Simulation summary

| compound | symmetry | case | functional | remark | calculated energy band gap [eV] | expt. |
|---|---|---|---|---|---|---|
| tantalum hemicarbide (Ta2C) | No. 162 | (10-10) surface plane, d_slab = 10.9 Å | HSE06 hybrid DFT | - | 0.00 | bulk Ta2C (hexagonal): band gap 0 eV (metallic, no gap) |
| ZrTa5Mo6 | Immm | - | HSE03 | - | 0.00 | - |
| CoNbGe2 | P4/nmm | (100) surface, 3.7 Å film | HSE06 hybrid DFT | - | 0.00 | - |
| Y4BiTe3 | I4/mmm | (100) surface, 6.1 Å film | HSE06 hybrid DFT | - | 0.00 | - |
| Cr12PdRh3 | No. 202 | - | r2SCAN meta-GGA | - | 0.00 | - |
| Mn3N | P-6m2 | (11-20) surface, 7.7 Å film | DFT (PBEsol) | doubtful | 0.00 | - |
| Ti6Bi2P | - | (10-10) film, about 12 Å thick (on the ordered crystal's own axes), with Ta for the outermost Ti | HSE06 hybrid DFT | - | 0.00 | - |
| Sn2Se3 | Pnma | (010) surface, 8.0 Å film | HSE06 hybrid DFT | doubtful: the cells may differ in a second way, such as a distortion that only some of them made, so their differences needn't come from the stated change | 2.45 | - |
| Ni2SiY2 | No. 12 | - | HSE06 hybrid DFT | - | 0.00 | - |
| Al5NP3As | Imm2 | - | HSE06 hybrid DFT | - | 1.89 | - |
| La2MgY(110) surface | No. 99 | d_slab = 10.4 Å | DFT (PBEsol) | - | 0.00 | - |
| Ca6S5Se | No. 12 | - | r2SCAN meta-GGA | - | 2.74 | - |